{"compound": "Ni(CH2CHCH2)2* → Ni(CH2CHCH2)(CH2CCH2)* + H* step on Ni-terminated δ-Ni2Si (100) (indexed with b < a < c) bearing a precoverage of 22.9 Ni per square nanometre", "system": "slab cell with a surface area of 1.05 nm²", "method": "optB88-vdW//rev-vdW-DF2", "remark": "the same calculation in rev-vdW-DF2 missed its lab check on clean surfaces' barriers; the program warned about an electronic state; only an estimate, as no saddle converged", "ETS relative to the gas-phase reactant [eV]": -2.54}
{"compound": "the reaction Ru(cymene)(chd)* → Ru(chd)* + cymene* on Ru(0001) precovered with 5.7 NH per nm²", "system": "1.59 nm² cell, chd: 1,3-cyclohexadiene, cymene: p-cymene", "method": "r2SCAN+rVV10//rev-vdW-DF2", "remark": "the same calculation in rev-vdW-DF2 missed its lab check on clean surfaces' barriers; the path may rise further; any barrier to entering the layer is left out; only an estimate, as no saddle converged", "ETS relative to the gas-phase reactant [eV]": -0.36}
{"compound": "Mo(CO)6(ads) → Mo(CO)5(ads) + CO(ads) on Mo5Si3(110) with Si termination", "method": "RPBE//rev-vdW-DF2", "ETS relative to the gas-phase reactant [eV]": 1.66}
{"compound": "the reaction SiH3CH3* → SiH2CH3* + H* on Si-terminated C54-TiSi2(111) precovered with 1.7 C6H6 per nm²", "system": "1.82 nm² cell", "method": "RPBE//rev-vdW-DF2", "remark": "any barrier to entering the layer is left out", "ETS relative to the gas-phase reactant [eV]": 0.40}
{"compound": "dissociation of adsorbed HI into adsorbed H and I on Si-terminated TaSi2(10-12) precovered with 6.5 I per nm²", "system": "slab cell with a surface area of 1.53 nm²", "method": "r2SCAN+rVV10//rev-vdW-DF2", "remark": "the same calculation in rev-vdW-DF2 missed its lab check on clean surfaces' barriers; the barrier may be too high, as the path starts above the reactants' lowest state; the layer rearranges into a higher form than its reference, and a lower one may exist; the search may have missed a lower arrangement of the layer", "ETS relative to the gas-phase reactant [eV]": 0.94, "change in transition-state energy from the clean surface, with both energies relative to the gas [eV]": 1.24}
{"compound": "reaction Ir(MeCp)(cod)* → Ir(cyclo[CCH2CH2CHCHCH2CH2CH])(MeCp)* + H* on Ir(211) precovered with 7.7 NH per nm²", "system": "1.82 nm² cell, cod: 1,5-cyclooctadiene", "method": "r2SCAN+rVV10//rev-vdW-DF2", "remark": "the same calculation in rev-vdW-DF2 missed its lab check on clean surfaces' barriers; any barrier to entering the layer is left out; DFT didn't follow the whole path", "ETS relative to the gas-phase reactant [eV]": -0.89}
{"compound": "the reaction CH3CH2I* → C2H5* + I* on Rh(111) precovered with 1.9 (Cp) per nm²", "system": "1.57 nm² cell", "method": "r2SCAN+rVV10//rev-vdW-DF2", "remark": "the same calculation in rev-vdW-DF2 missed its lab check on clean surfaces' barriers; any barrier to entering the layer is left out; the slab's lower magnetic state isn't used", "ETS relative to the gas-phase reactant [eV]": -0.97}
{"compound": "reaction AlH3(N(CH3)3)* → AlH2(N(CH3)3)* + H* on Al-terminated Al3Ta(110) precovered with 5.7 I per nm²", "system": "slab cell with a surface area of 1.4 nm²", "method": "optB88-vdW//rev-vdW-DF2", "remark": "the same calculation in rev-vdW-DF2 missed its lab check on clean surfaces' barriers; the layer rearranges into a higher form than its reference, and a lower one may exist; any barrier to entering the layer is left out", "ETS relative to the gas-phase reactant [eV]": -1.34}
{"compound": "reaction PtF6* → PtF5* + F* on Si-terminated PtSi(011) (axes b < a < c) precovered with 5.1 F per nm²", "system": "slab cell with a surface area of 1.58 nm²", "method": "rev-vdW-DF2", "remark": "this method missed its lab check on clean surfaces' barriers; the barrier may be too high, as the path starts above the reactants' lowest state; the surface itself rearranges; the layer rearranges into a higher form than its reference, and a lower one may exist; a lower path, on which other bonds change too, may exist; any barrier to entering the layer is left out; further bonds break past the saddle", "ETS relative to the gas-phase reactant [eV]": -3.54}
{"compound": "reaction Mo(N(CH3)2)4* → Mo(CH3NCH2)(N(CH3)2)3* + H* on Si-terminated tetragonal MoSi2(112)", "method": "RPBE//rev-vdW-DF2", "ETS relative to the gas-phase reactant [eV]": 0.92}
{"compound": "MoCl4* dissociation into MoCl3* and Cl* on Si-terminated Mo3Si(110) with 5.9 preadsorbed I atoms per nm²", "system": "slab cell with a surface area of 1.35 nm²", "method": "RPBE//rev-vdW-DF2", "ETS relative to the gas-phase reactant [eV]": 1.91}
{"compound": "decomposition of Co(CO)3(NO)* to Co(CO)3* + NO* on CH3-covered Co/Si-terminated CoSi(100) at 5.1 CH3/nm²", "system": "slab cell with a surface area of 1.17 nm²", "method": "r2SCAN+rVV10//rev-vdW-DF2", "remark": "the same calculation in rev-vdW-DF2 missed its lab check on clean surfaces' barriers; the barrier may be too high, as the path starts above the reactants' lowest state; the saddle has no imaginary mode on a rigid slab; the surface itself rearranges; the layer rearranges into a higher form than its reference, and a lower one may exist; any barrier to entering the layer is left out; the slab's lower magnetic state isn't used; further bonds break past the saddle", "ETS relative to the gas-phase reactant [eV]": -1.84}
{"compound": "reaction SiH3CH3* → CH3* + SiH3* on Si-terminated NbSi2(10-12) precovered with 7.8 CH3 per nm²", "system": "slab cell with a surface area of 1.53 nm²", "method": "RPBE//rev-vdW-DF2", "remark": "the barrier may be far too high, as the path may not begin at the reactant's lowest pose; the surface itself rearranges; the layer rearranges into a higher form than its reference, and a lower one may exist; may include a further rebuilding of the surface; only an estimate, as no saddle converged", "ETS relative to the gas-phase reactant [eV]": 2.50}
{"compound": "the reaction RuF5* → RuF4* + F* on Ru/Si-terminated CsCl-type RuSi(110) precovered with 6.2 Cl per nm²", "system": "0.97 nm² cell", "method": "rev-vdW-DF2", "remark": "this method missed its lab check on clean surfaces' barriers; the saddle has no imaginary mode on a rigid slab; the surface itself rearranges; the search may have missed a lower arrangement of the layer", "ETS relative to the gas-phase reactant [eV]": -2.88, "change in transition-state energy from the clean surface, with both energies relative to the gas [eV]": 0.71}
{"compound": "the reaction Al(CH3CH(CH2)CH3)2(Cp)* → Al(CH3CH(CH2)CH3)(Cp)* + CH3CH(CH2)CH3* on Al/Cu-terminated η2-CuAl(001) (axes b < c < a)", "method": "optB88-vdW//rev-vdW-DF2", "remark": "the same calculation in rev-vdW-DF2 missed its lab check", "ETS relative to the gas-phase reactant [eV]": -1.75}
{"compound": "reaction Mo((CH3)3CN)2Cl2* → Mo((CH3)3CN)2Cl* + Cl* on Mo(110) precovered with 14.3 Al per nm²", "system": "slab cell with a surface area of 1.75 nm²", "method": "optB88-vdW//rev-vdW-DF2", "remark": "the same calculation in rev-vdW-DF2 missed its lab check on clean surfaces' barriers", "ETS relative to the gas-phase reactant [eV]": -2.62}
{"compound": "the reaction SiH2I2* → SiH2I* + I* on Si-terminated IrSi(011) (axes b < a < c) precovered with 5.1 F per nm²", "system": "1.57 nm² cell", "method": "rev-vdW-DF2", "remark": "this method missed its lab check on clean surfaces' barriers; any barrier to entering the layer is left out", "ETS relative to the gas-phase reactant [eV]": -0.37}
{"compound": "the reaction AlH2(EtCp)* → AlH(EtCp)* + H* on Al-terminated Ni2Al3(10-11)", "method": "optB88-vdW//rev-vdW-DF2", "remark": "the same calculation in rev-vdW-DF2 missed its lab check", "ETS relative to the gas-phase reactant [eV]": -2.11}